Simulation summary

crystal & space group & system & functional & remark & result \\
\hline
magnesium oxide & - & H-for-O substitution, defect charge +1, concentration 1e20 cm⁻³, carrier-phonon scattering not included & r2SCAN + T-matrix and Boltzmann transport & this method missed its lab check on dopants that give free carriers; the defect's scattering is probably a little low & lattice thermal conductivity at room temperature with defect scattering from force-constant changes only 48.2 W m-1 K-1 \\
gallium nitride & - & Fe-for-Ga substitution, isotropic average, defect density 1e20 cm-3, +1 charge state, 4 unpaired spins, electron-phonon scattering not included & PBEsol (partly with r2SCAN force constants) + T-matrix and Boltzmann transport & the same calculation in r2SCAN missed its lab check on dopants that give free carriers; the defect's scattering is probably a little low; leaves out scattering by the defect's spin or reorientation; from a small supercell, whose images affect the defect strongly; sensitive to a small gap between the defect's levels & lattice thermal conductivity (T = 300 K, boundary mean free path Λ_b = 20 nm) 16.5 W m-1 K-1; lattice thermal conductivity (T = 300 K, boundary mean free path Λ_b = 100 nm) 36.1 W m-1 K-1; lattice thermal conductivity (T = 300 K, boundary mean free path Λ_b = 1000 nm) 65.8 W m-1 K-1 \\
cubic indium oxide & - & interstitial F atom, defect charge -1, concentration 1e20 cm⁻³, carrier-phonon scattering not included & PBEsol (partly with r2SCAN force constants) + T-matrix and Boltzmann transport & the same calculation in r2SCAN missed its lab check on dopants that give free carriers; the defect's scattering is probably a little low & κ_lat at room temperature with defect-induced IFC changes alone (defect mass set to zero) 12.1 W m-1 K-1 \\
cubic boron arsenide & - & Cl-for-As substitution, neutral defect with 2 unpaired electrons & HSE06 (partly with r2SCAN force constants) + T-matrix and Boltzmann transport & the same calculation in r2SCAN missed its lab check; leaves out scattering by the defect's spin or reorientation; from a small supercell, whose images affect the defect strongly & k_L (300 K, defect conc. 1e17 cm⁻³) 1590 W m-1 K-1; κ_L at room temperature with 1 × 10¹⁸ defects/cm³ 1310 W m-1 K-1; κ_ph (T = 300 K, n_def = 1 × 10¹⁹ cm⁻³) 537 W m-1 K-1; phononic thermal conductivity at room temperature with 1 × 10²⁰ defects per cubic centimeter 138 W m-1 K-1; lattice thermal conductivity κ_L (300 K, 1e21 defects/cm³) 45.0 W m-1 K-1 \\
monoclinic gallium oxide & - & Au-for-Ga substitution, octahedrally coordinated Ga site, q = +2, defect density 1e20 cm⁻³, without phonon-carrier scattering, orientation-averaged & HSE06 (partly with r2SCAN force constants) + T-matrix and Boltzmann transport & the same calculation in r2SCAN missed its lab check on dopants that give free carriers; the defect's scattering is probably a little low & lattice thermal conductivity at room temperature with defect scattering from force-constant changes only 14.8 W m-1 K-1 \\
4H-SiC & P63mc & interstitial Zn, 4H polytype, charge +2, no free-carrier scattering, averaged over directions & PBEsol (partly with r2SCAN force constants) + T-matrix and Boltzmann transport & the same calculation in r2SCAN missed its lab check on dopants that give free carriers; the defect's scattering is probably a little low & k_L (300 K, defect conc. 1e17 cm⁻³) 422 W m-1 K-1; κ_L at room temperature with 1 × 10¹⁸ defects/cm³ 400 W m-1 K-1; κ_ph (T = 300 K, n_def = 1 × 10¹⁹ cm⁻³) 310 W m-1 K-1; phononic thermal conductivity at room temperature with 1 × 10²⁰ defects per cubic centimeter 163 W m-1 K-1 \\
β-Si3N4 & P63/m & Mn on Si's site, charge -2, 5 unpaired electrons, no free-carrier scattering, 1e20 defects/cm³ & r2SCAN + T-matrix and Boltzmann transport & this method missed its lab check on dopants that give free carriers; the defect's scattering is probably a little low; leaves out scattering by the defect's spin or reorientation; may not be converged in the phonon mesh; this method makes the pure crystal's conductivity far too high & κ_lat perpendicular to c at room temperature 58.8 W m-1 K-1; phonon thermal conductivity parallel to the c-axis at room temperature 103 W m-1 K-1 \\
monoclinic zirconia & P2_1/c & interstitial H atom, direction-averaged, q = +1, n_def = 1e20 cm⁻³, carrier-phonon scattering not included & PBEsol (partly with r2SCAN force constants) + T-matrix and Boltzmann transport & the same calculation in r2SCAN missed its lab check on dopants that give free carriers; the defect's scattering is probably a little low; the host's anharmonic force constants fit less well than usual & lattice thermal conductivity (T = 300 K, boundary mean free path Λ_b = 20 nm) 4.97 W m-1 K-1; lattice thermal conductivity (T = 300 K, boundary mean free path Λ_b = 100 nm) 7.31 W m-1 K-1; lattice thermal conductivity (T = 300 K, boundary mean free path Λ_b = 1000 nm) 9.55 W m-1 K-1 \\
indium arsenide & - & interstitial H atom, defect charge +1, concentration 1e20 cm⁻³, carrier-phonon scattering not included & r2SCAN + T-matrix and Boltzmann transport & this method missed its lab check on dopants that give free carriers; the defect's scattering is probably a little low; the host's gap nearly or wholly closes in this functional; rough, as an atom is too loosely held to be harmonic & κ_lat at room temperature with defect-induced IFC changes alone (defect mass set to zero) 12.4 W m-1 K-1 \\
germanium & - & substitutional S atom, neutral point defects, number density 1·10²⁰ cm⁻³ & HSE06 (partly with r2SCAN force constants) + T-matrix and Boltzmann transport & the same calculation in r2SCAN missed its lab check; rough, as its electronic state depends on the k-points; the force constants are rough & LTC at room temperature with the defect modelled solely by its mass difference ΔM 60.9 W m-1 K-1; lattice thermal conductivity at room temperature with defect scattering from force-constant changes only 32.6 W m-1 K-1 \\
ZnInGaO4 & R3m & Ta on In's site, ordered model, charge +2, no free-carrier scattering, 1e20 defects/cm³, averaged over directions & r2SCAN + T-matrix and Boltzmann transport & this method missed its lab check on dopants that give free carriers; the defect's scattering is probably a little low; the real, disordered material conducts heat much less well & lattice thermal conductivity at room temperature with defect scattering from force-constant changes only 21.2 W m-1 K-1 \\
diamond cubic Si & Fd-3m & Hf on Si's site, neutral, Hf relaxed off the site & HSE06 (partly with r2SCAN force constants) + T-matrix and Boltzmann transport & the same calculation in r2SCAN missed its lab check; rough, as it's largely extrapolated to long waves; from a small supercell, whose images affect the defect strongly & lattice thermal conductivity κ_L (300 K, 1e21 defects/cm³) 12.8 W m-1 K-1 \\
indium phosphide & - & Au-for-In substitution, q = -2, without phonon-carrier scattering & PBEsol (partly with r2SCAN force constants) + T-matrix and Boltzmann transport & the same calculation in r2SCAN missed its lab check on dopants that give free carriers; the defect's scattering is probably a little low & k_L (300 K, defect conc. 1e17 cm⁻³) 50.6 W m-1 K-1; κ_L at room temperature with 1 × 10¹⁸ defects/cm³ 46.9 W m-1 K-1; κ_ph (T = 300 K, n_def = 1 × 10¹⁹ cm⁻³) 35.5 W m-1 K-1; phononic thermal conductivity at room temperature with 1 × 10²⁰ defects per cubic centimeter 19.3 W m-1 K-1; lattice thermal conductivity κ_L (300 K, 1e21 defects/cm³) 8.51 W m-1 K-1 \\
aluminum nitride & - & Ir-for-Al substitution, direction-averaged, q = +2, n_def = 1e20 cm⁻³, carrier-phonon scattering not included & r2SCAN + T-matrix and Boltzmann transport & this method missed its lab check on dopants that give free carriers & LTC at room temperature with the defect modelled solely by its mass difference ΔM 120 W m-1 K-1 \\
diamond (carbon) & - & substitutional Se atom, defect charge +2, concentration 1e20 cm⁻³, carrier-phonon scattering not included & HSE06 (partly with r2SCAN force constants) + T-matrix and Boltzmann transport & the same calculation in r2SCAN missed its lab check on dopants that give free carriers; from a small supercell, whose images affect the defect strongly & LTC at room temperature with the defect modelled solely by its mass difference ΔM 641 W m-1 K-1; lattice thermal conductivity at room temperature with defect scattering from force-constant changes only 1450 W m-1 K-1 \\
bromellite (beryllium oxide) & - & O vacancy, direction-averaged, q = +2, n_def = 1e20 cm⁻³, carrier-phonon scattering not included & HSE06 (partly with r2SCAN force constants) + T-matrix and Boltzmann transport & the same calculation in r2SCAN missed its lab check on dopants that give free carriers; the defect's scattering is probably a little low; a lower structure may have been missed; this charge state may not be the stable one & lattice thermal conductivity (T = 300 K, boundary mean free path Λ_b = 20 nm) 40.6 W m-1 K-1; lattice thermal conductivity (T = 300 K, boundary mean free path Λ_b = 100 nm) 82.0 W m-1 K-1; lattice thermal conductivity (T = 300 K, boundary mean free path Λ_b = 1000 nm) 130 W m-1 K-1 \\
gallium phosphide & - & interstitial H atom, q = +1, without phonon-carrier scattering & HSE06 (partly with r2SCAN force constants) + T-matrix and Boltzmann transport & the same calculation in r2SCAN missed its lab check on dopants that give free carriers; the defect's scattering is probably a little low; rough, as an atom is too loosely held to be harmonic & k_L (300 K, defect conc. 1e17 cm⁻³) 112 W m-1 K-1; κ_L at room temperature with 1 × 10¹⁸ defects/cm³ 101 W m-1 K-1; κ_ph (T = 300 K, n_def = 1 × 10¹⁹ cm⁻³) 71.0 W m-1 K-1; phononic thermal conductivity at room temperature with 1 × 10²⁰ defects per cubic centimeter 36.0 W m-1 K-1; lattice thermal conductivity κ_L (300 K, 1e21 defects/cm³) 13.7 W m-1 K-1 \\
monoclinic HfO2 & P21/c & Ca on Hf's site, charge -2, no free-carrier scattering, 1e20 defects/cm³, axes a < b < c & PBEsol (partly with r2SCAN force constants) + T-matrix and Boltzmann transport & the same calculation in r2SCAN missed its lab check on dopants that give free carriers; the defect's scattering is probably a little low; the host's anharmonic force constants fit less well than usual & lattice thermal conductivity κ_lat in the [100] direction at room temperature 11.5 W m-1 K-1; lattice thermal conductivity along the b axis at room temperature 13.3 W m-1 K-1; κ_lat normal to the ab plane at room temperature 9.92 W m-1 K-1 \\
zinc blende GeSi & - & Pb-for-Si substitution, ordered cell, neutral defect & r2SCAN + T-matrix and Boltzmann transport & this method missed its lab check; the real, disordered material conducts heat much less well & k_L (300 K, defect conc. 1e17 cm⁻³) 124 W m-1 K-1; κ_L at room temperature with 1 × 10¹⁸ defects/cm³ 110 W m-1 K-1; κ_ph (T = 300 K, n_def = 1 × 10¹⁹ cm⁻³) 81.7 W m-1 K-1; phononic thermal conductivity at room temperature with 1 × 10²⁰ defects per cubic centimeter 39.0 W m-1 K-1; lattice thermal conductivity κ_L (300 K, 1e21 defects/cm³) 12.5 W m-1 K-1 \\
c-boron phosphide & - & Ru-for-B substitution, q = +1, without phonon-carrier scattering & PBEsol (partly with r2SCAN force constants) + T-matrix and Boltzmann transport & the same calculation in r2SCAN missed its lab check on dopants that give free carriers; from a small supercell, whose images affect the defect strongly & k_L (300 K, defect conc. 1e17 cm⁻³) 488 W m-1 K-1; κ_L at room temperature with 1 × 10¹⁸ defects/cm³ 449 W m-1 K-1; κ_ph (T = 300 K, n_def = 1 × 10¹⁹ cm⁻³) 334 W m-1 K-1; phononic thermal conductivity at room temperature with 1 × 10²⁰ defects per cubic centimeter 151 W m-1 K-1; lattice thermal conductivity κ_L (300 K, 1e21 defects/cm³) 44.8 W m-1 K-1 \\
cadmium telluride & - & Zn-for-Cd substitution, neutral point defects, number density 1·10²⁰ cm⁻³ & r2SCAN + T-matrix and Boltzmann transport & this method missed its lab check; a lower structure may have been missed; this charge state may not be the stable one & lattice thermal conductivity (T = 300 K, boundary mean free path Λ_b = 20 nm) 1.30 W m-1 K-1; lattice thermal conductivity (T = 300 K, boundary mean free path Λ_b = 100 nm) 2.42 W m-1 K-1; lattice thermal conductivity (T = 300 K, boundary mean free path Λ_b = 1000 nm) 4.20 W m-1 K-1 \\
alpha-alumina & R-3c & interstitial Ni atom, q = +2, S = 2/2, without phonon–carrier scattering, orientational average & HSE06 (partly with r2SCAN force constants) + T-matrix and Boltzmann transport & the same calculation in r2SCAN missed its lab check on dopants that give free carriers; the defect's scattering is probably a little low; leaves out scattering by the defect's spin or reorientation & k_L (300 K, defect conc. 1e17 cm⁻³) 37.3 W m-1 K-1; κ_L at room temperature with 1 × 10¹⁸ defects/cm³ 37.2 W m-1 K-1; κ_ph (T = 300 K, n_def = 1 × 10¹⁹ cm⁻³) 36.1 W m-1 K-1; phononic thermal conductivity at room temperature with 1 × 10²⁰ defects per cubic centimeter 29.1 W m-1 K-1; lattice thermal conductivity κ_L (300 K, 1e21 defects/cm³) 15.6 W m-1 K-1 \\
rutile germanium dioxide & P4_2/mnm & O vacancy, q = +2, without phonon-carrier scattering, orientational average & HSE06 (partly with r2SCAN force constants) + T-matrix and Boltzmann transport & the same calculation in r2SCAN missed its lab check on dopants that give free carriers; the defect's scattering is probably a little low; a lower structure may have been missed; this charge state may not be the stable one & k_L (300 K, defect conc. 1e17 cm⁻³) 52.4 W m-1 K-1; κ_L at room temperature with 1 × 10¹⁸ defects/cm³ 52.3 W m-1 K-1; κ_ph (T = 300 K, n_def = 1 × 10¹⁹ cm⁻³) 50.8 W m-1 K-1; phononic thermal conductivity at room temperature with 1 × 10²⁰ defects per cubic centimeter 41.4 W m-1 K-1; lattice thermal conductivity κ_L (300 K, 1e21 defects/cm³) 21.1 W m-1 K-1 \\
zinc-blende GaAs & F-43m & interstitial O, charge -2, no free-carrier scattering, 1e20 defects/cm³ & PBEsol (partly with r2SCAN force constants) + T-matrix and Boltzmann transport & the same calculation in r2SCAN missed its lab check on dopants that give free carriers; the defect's scattering is probably a little low & lattice thermal conductivity (T = 300 K, boundary mean free path Λ_b = 20 nm) 4.36 W m-1 K-1; lattice thermal conductivity (T = 300 K, boundary mean free path Λ_b = 100 nm) 7.93 W m-1 K-1; lattice thermal conductivity (T = 300 K, boundary mean free path Λ_b = 1000 nm) 13.7 W m-1 K-1 \\
wurtzite ZnO & P63mc & As on Zn's site, charge +3, no free-carrier scattering, 1e20 defects/cm³ & r2SCAN + T-matrix and Boltzmann transport & this method missed its lab check on dopants that give free carriers; the defect's scattering is probably a little low & κ_lat perpendicular to c at room temperature 25.5 W m-1 K-1; phonon thermal conductivity parallel to the c-axis at room temperature 27.3 W m-1 K-1 \\